r2SCAN meta-GGA gives tetragonal PtAuAl2 (P4mm) a calculated band gap of 0.00 eV. HSE06 hybrid DFT predicts that rhombohedral RbZnP3O9 (R32) has a calculated band gap of 6.92 eV. HSE06 hybrid DFT gives hilgardite-3A (Ca2B5O9Cl·H2O) (P1) a calculated band gap of 7.06 eV. HSE06 hybrid DFT predicts that monoclinic Rb2PbSnCl6 (P2_1/c) has a calculated band gap of 2.65 eV.